First-principles data

- LaPd2Si (R-3m): SCAN density of states within about 0.2 eV of the Fermi level 0.469 states/eV per atom, mean Fermi velocity 6.194 10⁵ m/s
- Ir3Co3Al2 (P-6m2): r2SCAN density of states within about 0.2 eV of the Fermi level 0.734 states/eV per atom, spin polarisation near the Fermi level -52.23 %, largest spin moment on one atom 1.958 μB
- TaNbN2 (Cm): r2SCAN density of states within about 0.2 eV of the Fermi level 0.233 states/eV per atom
- AuCuSb (Pmm2), -0.5% biaxial strain in the (001) plane: PBEsol density of states within about 0.2 eV of the Fermi level 0.370 states/eV per atom, energy relative to the unstrained cell 0.243 meV/atom, mean in-plane stress, positive in tension -0.305 GPa
- MgCu (P4mm): PBE+D3 (remark: doubtful) density of states within about 0.2 eV of the Fermi level 0.324 states/eV per atom
- CaLi2 (Fd-3m), at p = 1.5 GPa: PBE density of states within about 0.2 eV of the Fermi level 0.806 states/eV per atom
- SrSnSe2Te, 2D form: WC density of states within about 0.2 eV of the Fermi level 0.987 states/eV per atom
- CaTiO2Te (P3m1), shear strain of +4.5% between the [0001] and [1-100] directions: PBE density of states within about 0.2 eV of the Fermi level 0.237 states/eV per atom, energy relative to the unstrained cell 4.178 meV/atom, shear stress 1.687 GPa
- Cu3Au-type Ni3In: PW91 density of states within about 0.2 eV of the Fermi level 1.063 states/eV per atom, mean Fermi velocity 2.238 10⁵ m/s, spin polarisation near the Fermi level -44.53 %, largest spin moment on one atom 0.218 μB
- NbSi4C5 (Imm2), at p = 4 GPa: GFN1-xTB (tight binding) density of states within about 0.2 eV of the Fermi level 0.618 states/eV per atom
- PbZnTe2 (R-3m): RPBE density of states within about 0.2 eV of the Fermi level 0.159 states/eV per atom, mean Fermi velocity 5.556 10⁵ m/s
- Sc2PCl3 (P4/mmm): PBE density of states within about 0.2 eV of the Fermi level 0.329 states/eV per atom, shear modulus (Hill average) 35.57 GPa, Young's modulus (Hill average) 89.40 GPa, elastic constant C11 136.0 GPa, elastic constant C12 25.57 GPa, elastic constant C13 11.27 GPa
- InBaH3 (Pm-3m): r2SCAN density of states within about 0.2 eV of the Fermi level 0.353 states/eV per atom
- Si5Ge3Sn2 (R3m), at p = 1 GPa: PBEsol density of states within about 0.2 eV of the Fermi level 0.198 states/eV per atom
- CdFeO2 (P4/mmm), at p = 1.5 GPa: PBEsol density of states within about 0.2 eV of the Fermi level 0.506 states/eV per atom, mean Fermi velocity 3.588 10⁵ m/s, spin polarisation near the Fermi level -62.96 %, largest spin moment on one atom 2.874 μB
- Fe2Ni (P-3m1): PBEsol density of states within about 0.2 eV of the Fermi level 1.018 states/eV per atom, mean Fermi velocity 2.883 10⁵ m/s, spin polarisation near the Fermi level -40.21 %, largest spin moment on one atom 2.451 μB